DFT results

[DFT (PBEsol)] cesium sodium cobalt fluoride (Cs2NaCoF6) (No. 225), -1.5% [111] uniaxial strain: calculated bandgap energy = 0.00 eV
[GW (G0W0@PBEsol)] RbSbF6 (No. 148), -1.2% biaxial strain parallel to (10-10): calculated bandgap energy = 9.50 eV
[DFT (PBE)] Mn-Cu-Au-In compound Mn2CuAuIn8 (No. 89), -1% [110] uniaxial strain: calculated bandgap energy = 0.00 eV
[HSE03] K2NiF4-type Ca2GeO4, under 15 GPa pressure: calculated bandgap energy = 5.78 eV
[LAK] GaAlNAs (P3m1), on the lattice of GaAlNP: calculated bandgap energy = 0.00 eV
[r²SCAN+rVV10] cadmium iodide (CdI2), sheet: calculated bandgap energy = 2.94 eV
[DFT (r2SCAN)] hafnium cobalt nickel silicide (Hf2CoNi2Si4) (No. 44), under 6 GPa pressure: calculated bandgap energy = 0.00 eV
[HSE06@PBE] In2GaAlN4 (P3m1), +1% biaxial strain in the (0001) plane: calculated bandgap energy = 1.53 eV